First-principles data

monoclinic Cu2SiTeSe2 (space group Cc, No. 9) by r²SCAN+rVV10 -> formation energy -0.3 eV per atom
monoclinic LiCuZn4Al2O8 (space group Pm, No. 6), (320) face by DFT (r2SCAN) -> surface energy σ 1.0 J m-2
SrWN2 (space group P63/mmc) by DFT (r2SCAN) -> magnetic moment 0.0 μB per atom
trigonal GaTiTe3Cl (space group P-3m1, No. 164), (0001) face by DFT (r2SCAN) -> H2O adsorption energy using the regularized-restored SCAN (r²SCAN) functional -0.09 eV
beta-ZnP2O6 by DFT (r2SCAN) -> magnetic moment 0.0 μB per atom
Cu2MgSiTe4 (space group Pc) by r²SCAN+rVV10 -> formation energy -0.3 eV per atom
NaGdSi2N4 (space group Pca21) by r²SCAN+U, at the ground state's structure -> Ce(III) 5d level depth below E_C (est.) 0.66 eV
NaAlO2 (space group Pna21) by DFT (r2SCAN) -> atomic volume 12 Å³ per atom
rhombohedral BiOI (space group R-3m, No. 166) by r²SCAN+D4 -> formation energy -1.0 eV per atom
monoclinic Bi2Mg3O6 (space group C2/m, No. 12) by DFT (r2SCAN) -> ε_elec from r2SCAN 3.11
Li3AlHfO5 (space group Cm) by hybrid DFT (HSE06) -> computed minimum direct band gap 7.05 eV
Y2MgCu2 (space group P4/mbm) by DFT (r2SCAN) -> magnetic moment 0.0 μB per atom
cubic Sr2AlSbO6 (space group Fm-3m, No. 225) by r²SCAN+rVV10 -> rigidity modulus 122 GPa, Young modulus 299 GPa
AuGaO2 (space group P63/mmc) by DFT (r2SCAN) -> formation energy -1.3 eV per atom
monoclinic GeSi2O6 (space group C2/c, No. 15) by DFT (r2SCAN) -> rigidity modulus 32 GPa, Young modulus 69 GPa
Pt5Ga3 (space group Cmmm), (310) surface by DFT (r2SCAN) -> WF 4.7 eV